DFT results

1. rhombohedral CuRb3Se2 (space group R-3c): HSE06 with spin-orbit coupling density-of-states mass of the n side's electrons 0.37 mₑ, calculated excess of its least direct gap over that gap 0.00 eV
2. Mg2VN3 (space group Cmc21): HSE06 with spin-orbit coupling density-of-states mass of the n side's electrons 1.53 mₑ, calculated excess of its least direct gap over that gap 0.36 eV